formula, space group, case, functional, remark, result
intermetallic Ba₂Ca₂Mg₃Cd, Cmm2, 2 + 2 superlattice, mBEEF, -, electronic density of states near the Fermi level (within about 0.4 eV) 0.854 states/eV per atom
hafnium rhodium phosphide HfRh₂P₂, P3̄m1, -, MVS, -, electronic density of states near the Fermi level (within about 0.4 eV) 0.479 states/eV per atom
Ti4Co, I4/m, -, LDA, -, electronic density of states near the Fermi level (within about 0.4 eV) 1.370 states/eV per atom
Pt10SnPb, Pmmm, 1 + 1 superlattice, GGA-PBEsol, -, electronic density of states near the Fermi level (within about 0.4 eV) 0.836 states/eV per atom
V2Ru2CoNiPt2, Pmmm, 1 + 1 superlattice, rSCAN, -, electronic density of states near the Fermi level (within about 0.4 eV) 0.867 states/eV per atom
intermetallic WPd₂Au, R3̄m, -, OFR2, -, electronic density of states near the Fermi level (within about 0.4 eV) 0.743 states/eV per atom
intermetallic Sc₄Cu₂ZnAl, R3̄m, -, LDA, -, electronic density of states near the Fermi level (within about 0.4 eV) 0.937 states/eV per atom
IrPb2, Fm-3m, -, rSCAN, -, electronic density of states near the Fermi level (within about 0.4 eV) 0.413 states/eV per atom
WRh2Co, Ama2, -, r2SCAN+rVV10, -, electronic density of states near the Fermi level (within about 0.4 eV) 0.568 states/eV per atom; spin polarization near EF -6.41 %; largest local magnetic moment (spin contribution) 1.400 μB
Au6CuPdIn2, P3m1, 2 + 2 superlattice, GGA-PBEsol, -, electronic density of states near the Fermi level (within about 0.4 eV) 0.357 states/eV per atom
BaSrHgSn, P4/mmm, 2 + 2 superlattice, GGA-PBEsol, -, electronic density of states near the Fermi level (within about 0.4 eV) 0.549 states/eV per atom
intermetallic Ir₄GaSn₂Pb, P6̄m2, 1 + 1 superlattice, HSE, -, electronic density of states near the Fermi level (within about 0.4 eV) 0.306 states/eV per atom
cesium thulium oxide CsTmO₂, R3̄m, -, HSE, -, electronic density of states near the Fermi level (within about 0.4 eV) 0.591 states/eV per atom; spin polarization near EF -100 %; largest local magnetic moment (spin contribution) 1.943 μB
ordered YSi₁.₅Ge₁.₅, Amm2, 1 + 1 superlattice, r2SCAN+SOC, -, electronic density of states near the Fermi level (within about 0.4 eV) 0.308 states/eV per atom
ZrNbCN, Pmma, -, HSE03+SOC, -, electronic density of states near the Fermi level (within about 0.4 eV) 0.228 states/eV per atom
silver tin phosphide Ag₂SnP₂, P3̄m1, -, WC, -, electronic density of states near the Fermi level (within about 0.4 eV) 0.406 states/eV per atom
intermetallic Ti₂Cr, I4/mmm, -, r²SCAN, -, electronic density of states near the Fermi level (within about 0.4 eV) 1.522 states/eV per atom
intermetallic Pt₂Ag₅Au₅, Pmmm, 1 + 1 superlattice, vdW-DF3-opt1, -, electronic density of states near the Fermi level (within about 0.4 eV) 0.375 states/eV per atom
BaAu2AlGa, Pmm2, 1 + 1 superlattice, GGA-PBEsol, "doubtful: differences from other cells or methods may come from unequal k-meshes, smearings or other settings", electronic density of states near the Fermi level (within about 0.4 eV) 0.549 states/eV per atom
intermetallic MgAu₂Al, P6₃/mmc, -, WC, -, electronic density of states near the Fermi level (within about 0.4 eV) 0.218 states/eV per atom
Ti₂TaMoGeSi, Pm, 2 + 2 superlattice, GGA-PBEsol, -, electronic density of states near the Fermi level (within about 0.4 eV) 0.687 states/eV per atom
Cr3Si-type Ti₃Pt, -, -, vdW-DF3-opt1, -, electronic density of states near the Fermi level (within about 0.4 eV) 1.264 states/eV per atom
NbS2, P63/mmc, -, MGGAC, -, electronic density of states near the Fermi level (within about 0.4 eV) 0.584 states/eV per atom
cadmium mercury ruthenium phosphide CdHgRu₄P₂, Amm2, 1 + 1 superlattice, GGA-PBEsol, -, electronic density of states near the Fermi level (within about 0.4 eV) 0.666 states/eV per atom